DFT results

When BaCaSi in Pnma is calculated with LAK, the calculated electronic band gap is 0.60 eV.
We ran r²SCAN on HoFe₂SiC in #63 and found that its formation energy per atom is -0.46 eV atom⁻¹.
We ran r2SCAN+DMFT at 600 K with a fixed double counting on MoMnC in #123 and found that its share of the density of states projected onto magnetic ions at the poorer gap edge in dynamical mean-field theory (0 if there is no gap or a wide band sets it) is 0.00 %.
We ran r²SCAN on SrCdHf₂O₆ in #63 and found that its modulus of rigidity is 98 GPa and its Young's modulus is 249 GPa.